r2SCAN+rVV10 run on Cl₂ adsorbed on α-cristobalite SiO₂(101) with 2.4 –OSi(CH3)3 and 2.4 –OH per nm², coverage 0.61 × 10¹⁴ cm⁻², molecular state (remark: distant slab atoms move, so it may depend on the cell's size; one of several forms of this termination; at best metastable, as a reacted form is lower in r2SCAN+rVV10) finished: shortest non-bonded adsorbate Cl to surface O distance = 2.66 angstrom, maximum adsorption-induced Cl–Cl bond length change = 0.018 angstrom